Relaxed structures from a DFT study of the reaction Bi (adatom) + As (top layer) → Bi (top layer) + As (adatom) (incorporation of an adatom) on clean AlAs(110)

They can include metastable forms and reference structures, such as a clean host or a free molecule. Learned potentials proposed many of the starting structures, and made any amorphous part.

A slab (Al30As30BiH12, net moment 1 μB), relaxed in r2SCAN+rVV10 with the first 24 atoms held:
73
Lattice="12.0183 0 0 0 11.331 0 0 0 25" pbc="T T F"
H 0 0.912 6
H 4.006 0.912 6
H 8.012 0.912 6
H 2.003 3.366 6.041
H 6.009 3.366 6.041
H 10.015 3.366 6.041
H 0 6.578 6
H 4.006 6.578 6
H 8.012 6.578 6
H 2.003 9.031 6.041
H 6.009 9.031 6.041
H 10.015 9.031 6.041
Al 0 0 7.29
Al 4.006 0 7.29
Al 8.012 0 7.29
As 2.003 4.249 7.29
As 6.009 4.249 7.29
As 10.015 4.249 7.29
Al 0 5.665 7.29
Al 4.006 5.665 7.29
Al 8.012 5.665 7.29
As 2.003 9.915 7.29
As 6.009 9.915 7.29
As 10.015 9.915 7.29
As 0 1.337 9.328
As 4.002 1.346 9.311
As 8.016 1.346 9.311
Al 1.998 2.762 9.27
Al 6.009 2.753 9.25
Al 10.021 2.762 9.27
As 0 7.01 9.321
As 4 7.019 9.315
As 8.019 7.019 9.315
Al 1.996 8.43 9.273
Al 6.009 8.422 9.264
Al 10.022 8.43 9.273
As 6.01 4.202 11.246
As 1.991 4.173 11.303
As 10.027 4.172 11.303
Al 0 5.625 11.325
Al 3.988 5.604 11.293
Al 8.031 5.604 11.293
As 1.999 9.796 11.322
As 6.009 9.815 11.29
As 10.02 9.796 11.322
Al 0 11.235 11.306
Al 3.991 11.225 11.267
Al 8.028 11.225 11.267
As 3.998 1.33 13.227
As 8.021 1.33 13.227
Al 6.009 2.72 13.202
As 0 1.349 13.301
Al 2.011 2.756 13.345
Al 10.008 2.756 13.345
As 4.01 7.017 13.33
As 8.009 7.017 13.33
As 0.001 7.065 13.354
Al 6.01 8.472 13.373
Al 2.024 8.504 13.465
Al 9.996 8.503 13.465
Al 3.908 5.142 14.847
Al 8.111 5.142 14.848
Al 0.001 5.171 14.851
Al 0.001 10.874 14.923
Al 4.076 11.082 15.098
Al 7.944 11.08 15.097
As 6.009 3.986 15.368
As 1.969 3.937 15.529
As 10.051 3.938 15.529
As 6.01 9.621 15.519
As 2.044 9.775 15.572
As 9.976 9.774 15.571
Bi 6.01 1.378 16.612

A slab (Al30As30BiH12, net moment 1 μB), relaxed in r2SCAN+rVV10 with the first 24 atoms held:
73
Lattice="12.0183 0 0 0 11.331 0 0 0 25" pbc="T T F"
H 0 0.912 6
H 4.006 0.912 6
H 8.012 0.912 6
H 2.003 3.366 6.041
H 6.009 3.366 6.041
H 10.015 3.366 6.041
H 0 6.578 6
H 4.006 6.578 6
H 8.012 6.578 6
H 2.003 9.031 6.041
H 6.009 9.031 6.041
H 10.015 9.031 6.041
Al 0 0 7.29
Al 4.006 0 7.29
Al 8.012 0 7.29
As 2.003 4.249 7.29
As 6.009 4.249 7.29
As 10.015 4.249 7.29
Al 0 5.665 7.29
Al 4.006 5.665 7.29
Al 8.012 5.665 7.29
As 2.003 9.915 7.29
As 6.009 9.915 7.29
As 10.015 9.915 7.29
As 8.012 1.345 9.321
As 4.012 1.353 9.315
As 12.012 1.353 9.315
Al 2.003 2.757 9.264
Al 6.016 2.764 9.273
Al 10.009 2.764 9.273
As 4.01 7.011 9.311
As 8.012 7.002 9.328
As 12.014 7.011 9.311
Al 2.003 8.419 9.251
Al 6.014 8.428 9.27
Al 10.01 8.428 9.27
As 2.003 9.868 11.247
As 6.014 4.13 11.322
As 10.011 4.13 11.322
As 2.003 4.151 11.29
Al 4.022 5.56 11.267
Al 8.012 5.569 11.306
Al 12.002 5.56 11.267
As 6.021 9.838 11.303
As 10.004 9.838 11.302
Al 4.024 11.269 11.293
Al 8.012 11.29 11.324
Al 12.001 11.269 11.293
As 4.015 6.995 13.227
As 12.01 6.996 13.227
Al 2.004 8.386 13.204
As 0.004 1.351 13.331
As 4.002 1.352 13.331
As 8.013 7.014 13.301
Al 6.002 8.421 13.345
Al 10.022 8.422 13.345
As 8.012 1.399 13.353
Al 2.003 2.808 13.373
Al 5.989 2.837 13.464
Al 10.035 2.836 13.464
Al 4.104 10.807 14.847
Al 8.012 10.836 14.849
Al 11.921 10.806 14.848
Al 8.015 5.207 14.922
Al 0.067 5.416 15.097
Al 3.94 5.413 15.096
As 2.004 9.651 15.371
As 2.003 3.956 15.52
As 6.044 9.603 15.528
As 9.981 9.603 15.529
As 5.971 4.107 15.571
As 10.057 4.107 15.57
Bi 2.005 7.034 16.611

A slab (Al30As30BiH12, net moment 1 μB), relaxed in r2SCAN+rVV10 with the first 24 atoms held:
73
Lattice="12.0183 0 0 0 11.331 0 0 0 25" pbc="T T F"
H 0 0.912 6
H 4.006 0.912 6
H 8.012 0.912 6
H 2.003 3.366 6.041
H 6.009 3.366 6.041
H 10.015 3.366 6.041
H 0 6.578 6
H 4.006 6.578 6
H 8.012 6.578 6
H 2.003 9.031 6.041
H 6.009 9.031 6.041
H 10.015 9.031 6.041
Al 0 0 7.29
Al 4.006 0 7.29
Al 8.012 0 7.29
As 2.003 4.249 7.29
As 6.009 4.249 7.29
As 10.015 4.249 7.29
Al 0 5.665 7.29
Al 4.006 5.665 7.29
Al 8.012 5.665 7.29
As 2.003 9.915 7.29
As 6.009 9.915 7.29
As 10.015 9.915 7.29
As 8.012 1.343 9.327
As 4.013 1.35 9.312
As 12.011 1.35 9.312
Al 2.003 2.753 9.26
Al 6.015 2.766 9.273
Al 10.009 2.766 9.274
As 4.01 7.015 9.314
As 8.012 7.003 9.322
As 12.015 7.015 9.313
Al 2.003 8.424 9.264
Al 6.018 8.425 9.266
Al 10.006 8.425 9.265
As 2.003 4.191 11.268
As 6.014 4.159 11.309
As 10.011 4.159 11.308
Al 4.025 5.59 11.287
Al 8.012 5.591 11.31
Al 11.999 5.59 11.288
As 2.003 9.835 11.28
As 6.029 9.81 11.305
As 9.995 9.81 11.305
Al 4.027 11.23 11.264
Al 11.997 11.229 11.264
Al 8.012 11.281 11.33
Al 2.002 2.728 13.237
As 4.032 1.345 13.255
As 11.992 1.343 13.254
As 8.012 1.421 13.343
As 0.025 7.014 13.271
As 3.982 7.014 13.27
As 8.012 7.008 13.328
Al 5.982 2.844 13.421
Al 10.042 2.844 13.421
Al 6 8.43 13.383
Al 10.025 8.43 13.383
Al 2.003 8.467 13.353
Al 0 10.841 14.828
Al 4.005 10.841 14.828
Al 8.012 10.855 14.844
Al 8.012 5.18 14.929
Al 0.097 5.498 15.172
Al 3.911 5.5 15.172
As 2.003 9.681 15.502
As 6.008 9.679 15.505
As 10.017 9.678 15.505
As 5.913 4.085 15.559
As 10.114 4.084 15.559
Bi 2.001 3.092 15.979
As 2.004 5.72 16.732

A slab (Al30As30BiH12, net moment 1 μB), relaxed in r2SCAN+rVV10 with the first 24 atoms held:
73
Lattice="12.0183 0 0 0 11.331 0 0 0 25" pbc="T T F"
H 0 0.912 6
H 4.006 0.912 6
H 8.012 0.912 6
H 2.003 3.366 6.041
H 6.009 3.366 6.041
H 10.015 3.366 6.041
H 0 6.578 6
H 4.006 6.578 6
H 8.012 6.578 6
H 2.003 9.031 6.041
H 6.009 9.031 6.041
H 10.015 9.031 6.041
Al 0 0 7.29
Al 4.006 0 7.29
Al 8.012 0 7.29
As 2.003 4.249 7.29
As 6.009 4.249 7.29
As 10.015 4.249 7.29
Al 0 5.665 7.29
Al 4.006 5.665 7.29
Al 8.012 5.665 7.29
As 2.003 9.915 7.29
As 6.009 9.915 7.29
As 10.015 9.915 7.29
Al 10.017 2.748 9.248
As 0.006 1.346 9.319
As 4.003 1.342 9.322
As 8.008 1.349 9.316
Al 2.007 2.766 9.282
Al 6.003 2.762 9.272
As 0.007 7.014 9.314
As 4.004 7.004 9.326
As 8.008 7.02 9.303
Al 2.008 8.43 9.27
Al 6.003 8.427 9.264
Al 10.018 8.425 9.264
As 10.014 4.2 11.237
As 2.009 4.15 11.333
As 6.005 4.148 11.311
Al 0.024 5.591 11.288
Al 4.008 5.582 11.309
Al 7.985 5.592 11.267
As 2.007 9.815 11.313
As 6.006 9.821 11.296
As 10.012 9.827 11.29
Al 0.004 11.244 11.29
Al 4.007 11.259 11.307
Al 8.006 11.25 11.286
Al 10.013 2.784 13.223
As 4.02 1.374 13.312
As 8.012 1.364 13.294
As 12.015 1.363 13.295
As 4.011 7.02 13.308
As 8.01 6.997 13.256
As 12.007 6.995 13.28
Al 10.011 8.425 13.344
Al 2.005 2.795 13.432
Al 6.023 2.82 13.42
Al 1.989 8.427 13.388
Al 6.021 8.438 13.364
Al 4.009 10.835 14.837
Al 8.011 10.83 14.836
Al 12.014 10.827 14.836
Al 4.09 5.268 14.982
Al 7.998 5.311 15.02
Al 11.901 5.409 15.138
As 9.961 3.809 15.485
As 10.01 9.648 15.492
As 2 9.674 15.514
As 6.012 9.662 15.503
As 6.05 4.019 15.573
Bi 1.982 3.941 15.973
As 9.902 6.123 16.447

A slab (Al30As30BiH12, net moment 1 μB), relaxed in r2SCAN+rVV10 with the first 24 atoms held:
73
Lattice="12.0183 0 0 0 11.331 0 0 0 25" pbc="T T F"
H 0 0.912 6
H 4.006 0.912 6
H 8.012 0.912 6
H 2.003 3.366 6.041
H 6.009 3.366 6.041
H 10.015 3.366 6.041
H 0 6.578 6
H 4.006 6.578 6
H 8.012 6.578 6
H 2.003 9.031 6.041
H 6.009 9.031 6.041
H 10.015 9.031 6.041
Al 0 0 7.29
Al 4.006 0 7.29
Al 8.012 0 7.29
As 2.003 4.249 7.29
As 6.009 4.249 7.29
As 10.015 4.249 7.29
Al 0 5.665 7.29
Al 4.006 5.665 7.29
Al 8.012 5.665 7.29
As 2.003 9.915 7.29
As 6.009 9.915 7.29
As 10.015 9.915 7.29
Al 6.01 8.407 9.234
As 0.004 1.346 9.324
As 3.994 1.357 9.312
As 8.019 1.369 9.303
Al 1.997 2.767 9.272
Al 6.003 2.76 9.267
Al 10.027 2.766 9.274
As 0.002 6.997 9.328
As 4 6.997 9.334
As 8.017 7.002 9.307
Al 1.997 8.426 9.278
Al 10.019 8.424 9.266
As 6.016 9.902 11.184
As 2.004 4.125 11.334
As 6.016 4.12 11.313
As 10.022 4.12 11.33
Al 4.011 5.534 11.3
Al 8.029 5.541 11.258
Al 12.014 5.561 11.306
As 1.983 9.843 11.313
As 10.022 9.864 11.277
Al 3.985 11.263 11.281
Al 8.036 11.297 11.283
Al 12.01 11.31 11.342
Al 6.028 8.401 13.096
As 4.002 7.011 13.241
As 8.016 7.009 13.166
As 4.038 1.284 13.349
As 8.016 1.343 13.344
As 11.999 7.053 13.254
Al 9.987 8.446 13.302
As 11.98 1.419 13.396
Al 2.036 2.764 13.431
Al 6.008 2.791 13.422
Al 2.005 8.433 13.363
Al 9.952 2.908 13.523
Al 8.163 10.791 14.847
Al 3.938 10.726 14.866
Al 0.012 10.823 14.856
Al 11.832 5.346 14.966
Al 7.757 5.69 15.212
Al 4.784 5.926 15.293
As 6.082 9.566 15.301
As 6.074 3.924 15.538
As 10.08 9.564 15.525
As 9.813 4.253 15.596
As 1.97 9.579 15.56
Bi 2.224 4.351 15.716
As 6.266 7.419 16.589

A slab (Al30As30BiH12, net moment 1 μB), relaxed in r2SCAN+rVV10 with the first 24 atoms held:
73
Lattice="12.0183 0 0 0 11.331 0 0 0 25" pbc="T T F"
H 0 0.912 6
H 4.006 0.912 6
H 8.012 0.912 6
H 2.003 3.366 6.041
H 6.009 3.366 6.041
H 10.015 3.366 6.041
H 0 6.578 6
H 4.006 6.578 6
H 8.012 6.578 6
H 2.003 9.031 6.041
H 6.009 9.031 6.041
H 10.015 9.031 6.041
Al 0 0 7.29
Al 4.006 0 7.29
Al 8.012 0 7.29
As 2.003 4.249 7.29
As 6.009 4.249 7.29
As 10.015 4.249 7.29
Al 0 5.665 7.29
Al 4.006 5.665 7.29
Al 8.012 5.665 7.29
As 2.003 9.915 7.29
As 6.009 9.915 7.29
As 10.015 9.915 7.29
Al 2.003 8.412 9.248
As 8.012 1.343 9.321
As 4.009 1.356 9.309
As 12.015 1.356 9.309
Al 2.003 2.766 9.276
Al 6.015 2.765 9.267
Al 10.01 2.765 9.267
As 4.01 7.007 9.32
As 8.012 7.007 9.32
As 12.014 7.007 9.32
Al 6.013 8.425 9.271
Al 10.012 8.425 9.271
As 2.003 9.861 11.238
As 2.003 4.165 11.317
As 6.02 4.152 11.308
As 10.004 4.152 11.308
Al 4.02 5.577 11.294
Al 8.012 5.606 11.312
Al 12.005 5.577 11.294
As 6.015 9.817 11.304
As 10.009 9.817 11.304
Al 4.033 11.256 11.274
Al 8.012 11.25 11.3
Al 11.992 11.256 11.274
Al 2.003 8.434 13.219
As 4.008 1.318 13.272
As 8.012 1.341 13.311
As 12.017 1.318 13.272
As 4.02 7.033 13.289
As 12.005 7.033 13.289
As 8.012 7.07 13.313
Al 2.003 2.74 13.361
Al 6.003 2.761 13.376
Al 10.022 2.76 13.376
Al 5.999 8.501 13.419
Al 10.026 8.501 13.419
Al 8.012 5.184 14.814
Al 4.111 5.23 14.902
Al 11.913 5.23 14.902
Al 8.012 10.863 14.924
Al 0.028 10.977 15.057
Al 3.978 10.977 15.057
As 6.06 3.991 15.509
As 9.964 3.991 15.509
As 2.002 9.45 15.475
As 5.992 9.703 15.576
As 10.033 9.703 15.576
Bi 2.003 3.909 15.91
As 2.003 0.463 16.436

A slab (Al30As30BiH12, net moment 1 μB), relaxed in r2SCAN+rVV10 with the first 24 atoms held:
73
Lattice="12.0183 0 0 0 11.331 0 0 0 25" pbc="T T F"
H 0 0.912 6
H 4.006 0.912 6
H 8.012 0.912 6
H 2.003 3.366 6.041
H 6.009 3.366 6.041
H 10.015 3.366 6.041
H 0 6.578 6
H 4.006 6.578 6
H 8.012 6.578 6
H 2.003 9.031 6.041
H 6.009 9.031 6.041
H 10.015 9.031 6.041
Al 0 0 7.29
Al 4.006 0 7.29
Al 8.012 0 7.29
As 2.003 4.249 7.29
As 6.009 4.249 7.29
As 10.015 4.249 7.29
Al 0 5.665 7.29
Al 4.006 5.665 7.29
Al 8.012 5.665 7.29
As 2.003 9.915 7.29
As 6.009 9.915 7.29
As 10.015 9.915 7.29
Al 6.008 2.749 9.249
As 0.003 1.343 9.322
As 4 1.345 9.319
As 8.017 1.349 9.316
Al 1.999 2.766 9.282
Al 10.022 2.762 9.272
As 0.002 7.004 9.325
As 4 7.014 9.314
As 8.016 7.02 9.304
Al 1.998 8.429 9.27
Al 6.007 8.425 9.265
Al 10.021 8.426 9.264
As 6.01 4.201 11.237
As 1.998 4.15 11.333
As 10.019 4.148 11.311
Al 3.982 5.591 11.289
Al 8.039 5.593 11.269
Al 12.016 5.582 11.309
As 1.999 9.815 11.312
As 6.013 9.827 11.291
As 10.019 9.822 11.295
Al 4.002 11.244 11.289
Al -0.001 11.26 11.307
Al 8.019 11.25 11.286
Al 6.009 2.781 13.221
As 4.007 1.362 13.294
As 8.012 1.365 13.294
As 12.005 1.376 13.312
As 4.018 6.995 13.28
As 8.015 6.998 13.258
As 12.014 7.021 13.308
Al 6.014 8.425 13.346
Al 2.001 2.796 13.432
Al 10.001 2.822 13.421
Al 2.017 8.427 13.388
Al 10.004 8.438 13.363
Al 4.011 10.827 14.836
Al 8.013 10.832 14.836
Al 12.015 10.837 14.837
Al 8.028 5.315 15.024
Al 11.938 5.268 14.983
Al 4.127 5.413 15.141
As 6.069 3.807 15.482
As 6.014 9.65 15.494
As 2.005 9.675 15.513
As 10.012 9.664 15.503
As 9.977 4.021 15.574
Bi 2.029 3.942 15.972
As 6.122 6.112 16.455

A slab (Al30As30BiH12, net moment 1 μB), relaxed in r2SCAN+rVV10 with the first 24 atoms held:
73
Lattice="12.0183 0 0 0 11.331 0 0 0 25" pbc="T T F"
H 0 0.912 6
H 4.006 0.912 6
H 8.012 0.912 6
H 2.003 3.366 6.041
H 6.009 3.366 6.041
H 10.015 3.366 6.041
H 0 6.578 6
H 4.006 6.578 6
H 8.012 6.578 6
H 2.003 9.031 6.041
H 6.009 9.031 6.041
H 10.015 9.031 6.041
Al 0 0 7.29
Al 4.006 0 7.29
Al 8.012 0 7.29
As 2.003 4.249 7.29
As 6.009 4.249 7.29
As 10.015 4.249 7.29
Al 0 5.665 7.29
Al 4.006 5.665 7.29
Al 8.012 5.665 7.29
As 2.003 9.915 7.29
As 6.009 9.915 7.29
As 10.015 9.915 7.29
As 4.006 1.34 9.321
As 8.018 1.344 9.321
As 12.012 1.341 9.326
Al 1.998 2.753 9.271
Al 6.013 2.753 9.265
Al 10.016 2.765 9.274
As 4.007 7.045 9.263
As 8.022 7.005 9.328
As 12.01 7.006 9.328
Al 1.987 8.427 9.262
Al 6.027 8.426 9.261
Al 10.015 8.437 9.279
Al 4.006 5.615 11.203
As 2.01 4.182 11.289
As 5.998 4.175 11.284
As 10.013 4.152 11.316
Al 8.015 5.581 11.311
Al 12.009 5.582 11.31
As 1.986 9.808 11.3
As 6.035 9.809 11.296
As 10.015 9.821 11.33
Al 4.011 11.202 11.268
Al 0.002 11.265 11.319
Al 8.014 11.269 11.312
As 4.007 7.059 13.155
As 4.01 1.277 13.274
As 0.057 1.414 13.312
As 7.972 1.41 13.307
As 0.001 6.998 13.334
As 8 6.988 13.345
Al 2.132 2.837 13.37
Al 5.899 2.816 13.361
Al 10.022 2.781 13.393
Al 1.994 8.445 13.387
Al 6.016 8.448 13.382
Al 10.008 8.438 13.412
Al 4.089 5.037 14.455
Al 4.008 10.777 14.844
Al 0.012 10.854 14.819
Al 7.997 10.861 14.827
Al 8.012 5.135 14.911
Al 11.985 5.207 14.968
As 1.988 9.654 15.527
As 6.024 9.651 15.526
As 10.014 9.716 15.51
As 10.006 3.963 15.566
As 6.122 3.752 15.682
Bi 1.979 3.658 16.079
As 4.297 5.13 16.804

A slab (Al30As30BiH12, net moment 1 μB), relaxed in r2SCAN+rVV10 with the first 24 atoms held:
73
Lattice="12.0183 0 0 0 11.331 0 0 0 25" pbc="T T F"
H 0 0.912 6
H 4.006 0.912 6
H 8.012 0.912 6
H 2.003 3.366 6.041
H 6.009 3.366 6.041
H 10.015 3.366 6.041
H 0 6.578 6
H 4.006 6.578 6
H 8.012 6.578 6
H 2.003 9.031 6.041
H 6.009 9.031 6.041
H 10.015 9.031 6.041
Al 0 0 7.29
Al 4.006 0 7.29
Al 8.012 0 7.29
As 2.003 4.249 7.29
As 6.009 4.249 7.29
As 10.015 4.249 7.29
Al 0 5.665 7.29
Al 4.006 5.665 7.29
Al 8.012 5.665 7.29
As 2.003 9.915 7.29
As 6.009 9.915 7.29
As 10.015 9.915 7.29
As 0.001 1.34 9.321
As 4.012 1.341 9.326
As 8.006 1.344 9.321
Al 2.008 2.753 9.271
Al 6.009 2.765 9.274
Al 10.012 2.753 9.265
As 0 7.045 9.263
As 4.015 7.006 9.328
As 8.003 7.005 9.328
Al 2.019 8.427 9.262
Al 6.009 8.437 9.279
Al 9.997 8.426 9.26
Al 0 5.615 11.203
As 1.996 4.183 11.289
As 6.011 4.152 11.316
As 10.027 4.175 11.284
Al 4.016 5.583 11.31
Al 8.01 5.581 11.311
As 2.02 9.808 11.3
As 6.01 9.822 11.33
As 9.99 9.809 11.296
Al 12.013 11.202 11.268
Al 4.004 11.265 11.319
Al 8.011 11.269 11.312
As -0.001 7.058 13.155
As 12.014 1.277 13.274
As 3.95 1.414 13.312
As 8.052 1.411 13.308
As 4.005 6.999 13.333
As 8.024 6.988 13.344
Al 1.874 2.836 13.369
Al 6.003 2.782 13.393
Al 10.125 2.816 13.361
Al 2.012 8.445 13.387
Al 6.016 8.439 13.412
Al 10.009 8.448 13.382
Al 11.936 5.038 14.458
Al 12.017 10.777 14.844
Al 3.994 10.854 14.819
Al 8.028 10.861 14.827
Al 8.011 5.136 14.91
Al 4.041 5.208 14.968
As 2.018 9.654 15.527
As 6.011 9.716 15.51
As 10 9.651 15.526
As 6.019 3.964 15.566
As 9.902 3.754 15.682
Bi 2.026 3.661 16.076
As 11.721 5.135 16.807

A slab (Al30As30BiH12, net moment 1 μB), relaxed in r2SCAN+rVV10 with the first 24 atoms held:
73
Lattice="12.0183 0 0 0 11.331 0 0 0 25" pbc="T T F"
H 0 0.912 6
H 4.006 0.912 6
H 8.012 0.912 6
H 2.003 3.366 6.041
H 6.009 3.366 6.041
H 10.015 3.366 6.041
H 0 6.578 6
H 4.006 6.578 6
H 8.012 6.578 6
H 2.003 9.031 6.041
H 6.009 9.031 6.041
H 10.015 9.031 6.041
Al 0 0 7.29
Al 4.006 0 7.29
Al 8.012 0 7.29
As 2.003 4.249 7.29
As 6.009 4.249 7.29
As 10.015 4.249 7.29
Al 0 5.665 7.29
Al 4.006 5.665 7.29
Al 8.012 5.665 7.29
As 2.003 9.915 7.29
As 6.009 9.915 7.29
As 10.015 9.915 7.29
Al 10.017 8.408 9.242
As 4.004 1.342 9.325
As 0.008 1.357 9.308
As 8.007 1.359 9.304
Al 2.01 2.77 9.279
Al 6.001 2.765 9.268
Al 10.017 2.763 9.266
As 0.007 7.006 9.322
As 4.004 7.002 9.327
As 8.007 7.01 9.315
Al 2.009 8.427 9.276
Al 6.002 8.424 9.271
As 10.014 9.872 11.217
As 2.011 4.154 11.334
As 6.004 4.151 11.309
As 10.013 4.16 11.297
Al 0.006 5.577 11.297
Al 4.01 5.599 11.324
Al 8.003 5.581 11.285
As 2.009 9.809 11.32
As 6.006 9.816 11.303
Al 4.007 11.247 11.305
Al 0.028 11.255 11.27
Al 7.984 11.26 11.267
Al 10.015 8.448 13.188
As 4.013 1.345 13.314
As 8.016 1.316 13.268
As 12.007 1.316 13.267
Al 10.01 2.754 13.35
As 8.01 7.04 13.281
As 12.014 7.035 13.292
As 4.015 7.061 13.322
Al 1.989 2.747 13.398
Al 6.027 2.764 13.38
Al 1.993 8.483 13.438
Al 6.022 8.496 13.415
Al 8.016 5.169 14.809
Al 4.101 5.246 14.918
Al 11.924 5.235 14.911
Al 4.01 10.862 14.921
Al 8.029 10.969 15.044
Al 12.001 10.97 15.045
As 6.06 3.999 15.51
As 9.97 3.976 15.493
As 10.017 9.443 15.463
As 1.991 9.704 15.585
As 6.025 9.694 15.575
Bi 2 3.92 15.928
As 10.013 0.429 16.408
